## Ni4ZnGa in C2/m
r²SCAN results
interband ε2 (3 eV): 8.8
interband ε2 (5 eV): 9.3

## NbRh5 in Cmmm
r²SCAN results
interband ε2 (3 eV): 27
interband ε2 (5 eV): 6.7

## Sr6P3O2 in I4/mmm
r2SCAN+rVV10 results
interband ε2 (0.5 eV): 18
interband ε2 (0.75 eV): 3.1
interband ε2 (1 eV): 5.1
interband ε2 (1.25 eV): 1.5
interband ε2 (1.5 eV): 0.46
interband ε2 (2 eV): 0.69

## La3Ni7Ga4 in C2/m
r²SCAN results
interband ε2 (3 eV): 13
interband ε2 (5 eV): 6.9

## La2Zn5Sn in Cmcm
r²SCAN results
interband ε2 (3 eV): 14
interband ε2 (5 eV): 8.1

## CuTi2Se4 in Fd-3m
r²SCAN results
interband ε2 (3 eV): 4.9
interband ε2 (5 eV): 6.7

## La2Ge2Se in R-3m
r2SCAN+rVV10 results
interband ε2 (0.5 eV): 35
interband ε2 (0.75 eV): 35
interband ε2 (1 eV): 25
interband ε2 (1.25 eV): 23
interband ε2 (1.5 eV): 23
interband ε2 (2 eV): 12

## CoZn13 in C2/m
r²SCAN results
interband ε2 (3 eV): 22
interband ε2 (5 eV): 3.9

## BaSr2Au9 in R-3m
r²SCAN results
interband ε2 (0.5 eV): 82
interband ε2 (0.75 eV): 60
interband ε2 (1 eV): 40
interband ε2 (1.25 eV): 25
interband ε2 (1.5 eV): 19
interband ε2 (2 eV): 8.7

## La4ZnTe3 in Cmmm
r2SCAN+rVV10 results
interband ε2 (3 eV): 5.8
interband ε2 (5 eV): 6.9

## BaAg2Zn5 in Immm
r²SCAN results
interband ε2 (3 eV): 5.8
interband ε2 (5 eV): 3.8

## Mg5Al2 in C2/m
r²SCAN results
interband ε2 (0.5 eV): 152
interband ε2 (0.75 eV): 80
interband ε2 (1 eV): 58
interband ε2 (1.25 eV): 43
interband ε2 (1.5 eV): 42
interband ε2 (2 eV): 16

## LaZn2Al in Cmcm
r²SCAN results
interband ε2 (3 eV): 15
interband ε2 (5 eV): 6.6

## Y4CNSe2 in P2/m
r²SCAN results
interband ε2 (3 eV): 4.1
interband ε2 (5 eV): 7.1

## TaCu2Zn3 in P4/mmm
r²SCAN results
interband ε2 (0.5 eV): 64
interband ε2 (0.75 eV): 40
interband ε2 (1 eV): 27
interband ε2 (1.25 eV): 22
interband ε2 (1.5 eV): 16
interband ε2 (2 eV): 13

## ScHf3Mo8 in R3m
r²SCAN results
interband ε2 (0.5 eV): 43
interband ε2 (0.75 eV): 38
interband ε2 (1 eV): 46
interband ε2 (1.25 eV): 44
interband ε2 (1.5 eV): 45
interband ε2 (2 eV): 39

## AgZn4Ga in C2/c
r²SCAN results
interband ε2 (0.5 eV): 121
interband ε2 (0.75 eV): 88
interband ε2 (1 eV): 60
interband ε2 (1.25 eV): 53
interband ε2 (1.5 eV): 54
interband ε2 (2 eV): 32

## Y4GeSbTe2 in P2/m
r2SCAN+rVV10 results
interband ε2 (0.5 eV): 2.0
interband ε2 (0.75 eV): 0.39
interband ε2 (1 eV): 0.29
interband ε2 (1.25 eV): 2.7
interband ε2 (1.5 eV): 7.0
interband ε2 (2 eV): 10

## Ru2GaGe in P4/mmm
r²SCAN results
interband ε2 (0.5 eV): 19
interband ε2 (0.75 eV): 5.5
interband ε2 (1 eV): 2.9
interband ε2 (1.25 eV): 1.9
interband ε2 (1.5 eV): 2.4
interband ε2 (2 eV): 8.0

## Mg5RhPd4 in P4/mmm
r²SCAN results
interband ε2 (0.5 eV): 74
interband ε2 (0.75 eV): 37
interband ε2 (1 eV): 26
interband ε2 (1.25 eV): 19
interband ε2 (1.5 eV): 16
interband ε2 (2 eV): 9.9

## YW2Si2C in P4/mmm
r²SCAN results
interband ε2 (0.5 eV): 39
interband ε2 (0.75 eV): 33
interband ε2 (1 eV): 27
interband ε2 (1.25 eV): 21
interband ε2 (1.5 eV): 21
interband ε2 (2 eV): 24

## ScAg2Sn in Pmmn
r²SCAN results
interband ε2 (3 eV): 11
interband ε2 (5 eV): 8.5

## Y5Sn3S in P6_3/mcm
r²SCAN results
interband ε2 (3 eV): 11
interband ε2 (5 eV): 8.8

## Ca4PtBiO in I4mm
r2SCAN+rVV10 results
interband ε2 (0.5 eV): 3.2
interband ε2 (0.75 eV): 3.1
interband ε2 (1 eV): 7.1
interband ε2 (1.25 eV): 5.9
interband ε2 (1.5 eV): 2.4
interband ε2 (2 eV): 4.9

## Sc2CuGe2 in P4/mbm
r²SCAN results
interband ε2 (3 eV): 11
interband ε2 (5 eV): 10

## Bi2HfF11 in Ibam
r²SCAN results
interband ε2 (0.5 eV): 1.8
interband ε2 (0.75 eV): 3.3
interband ε2 (1 eV): 4.3
interband ε2 (1.25 eV): 2.1
interband ε2 (1.5 eV): 0.47
interband ε2 (2 eV): 0.66

## Au7In2SnBi2 in C2/m
r²SCAN results
interband ε2 (0.5 eV): 108
interband ε2 (0.75 eV): 70
interband ε2 (1 eV): 42
interband ε2 (1.25 eV): 34
interband ε2 (1.5 eV): 31
interband ε2 (2 eV): 18

## La2PdSn4 in Amm2
r²SCAN results
interband ε2 (0.5 eV): 47
interband ε2 (0.75 eV): 25
interband ε2 (1 eV): 22
interband ε2 (1.25 eV): 20
interband ε2 (1.5 eV): 23
interband ε2 (2 eV): 20

## Zr3Cu2Zn in Cmmm
r²SCAN results
interband ε2 (3 eV): 13
interband ε2 (5 eV): 9.2

## VNiIrGa in I-4m2
r²SCAN results
interband ε2 (3 eV): 27
interband ε2 (5 eV): 9.5

## Sc5Ga2Ge2 in Cmce
r²SCAN results
interband ε2 (3 eV): 11
interband ε2 (5 eV): 9.2

## SrLa2Ga4 in Immm
r²SCAN results
interband ε2 (0.5 eV): 40
interband ε2 (0.75 eV): 37
interband ε2 (1 eV): 28
interband ε2 (1.25 eV): 23
interband ε2 (1.5 eV): 19
interband ε2 (2 eV): 19